PET-OMat-S (machine-learned potential) gives RuCoNiCu2Al5 (space group Amm2) a cell volume per atom of 12.7 Å^3/atom. HSE06 predicts that RbK2Ag3C6 (space group C2/m) has a cell volume per atom of 25.7 Å^3/atom. MACE-MPA-0 (machine-learned potential) gives NbIr2Ni (space group Cmcm) a cell volume per atom of 14.3 Å^3/atom. BEEF-vdW gives Au3CuIn2 (space group P3m1) (remark: doubtful: it includes the strain energy of another functional's geometry) a formation energy per atom of 0.07 eV/atom. r2SCAN gives RhNi3 (space group Pmmn) a cell volume per atom of 11.5 Å^3/atom. SOGGA predicts that InB6As7 (space group R3) has a C13 of 49.21 GPa, a C33 of 280.5 GPa, a C44 of 86.87 GPa, a Voigt-Reuss-Hill Poisson ratio ν_VRH of 0.191, an empirical-model Hv of 14.45 GPa and a polycrystalline longitudinal sound velocity of 6.725 km s⁻¹. rev-vdW-DF2 predicts that Ir5Co (space group C2/m) (FM configuration) has a cell volume per atom of 13.8 Å^3/atom. r2SCAN gives Zn3SeTe2 (space group Cc) a formation energy per atom of -0.65 eV/atom. PBEsol predicts that CsAlAsH (space group P3m1) has a me* of 0.18 m₀. PBEsol predicts that Al7Sb5As2 (space group R3m) has a cell volume per atom of 27.5 Å^3/atom. LDA predicts that K2CaI4 (space group I4/mmm) (remark: doubtful: it includes the strain energy of another functional's geometry) has a formation energy per atom of -1.74 eV/atom. HSE06 gives Zn3Al2O6 (space group R3m) a calculated band gap of 3.47 eV. MACE-MPA-0 (machine-learned potential) gives Zr8NiRuGa2 (space group P422) (remark: without LO-TO splitting) a highest-frequency Γ mode without LO–TO splitting of 183 cm⁻¹. r2SCAN predicts that MgPd6Al (space group P4/mmm) has a bulk modulus of 159 GPa. TPSSh gives C16H10O4S10 (space group P-1) (at 2 GPa) a calculated minimum direct energy gap of 1.278 eV. DD-r²SCANH predicts that Sr3ZnO4 (space group Amm2) (constrained to the Ba3ZnO4 lattice) has a calculated minimum direct energy gap of 4.091 eV and a median of the optical transition energies of 9.868 eV.